When a sheet of MgPbBr4 (space group P2/m) (1 layer) is calculated with HISS, the calculated min. direct gap is 4.936 eV and the hole effective mass mh* harmonically averaged over directions is 0.771 m0.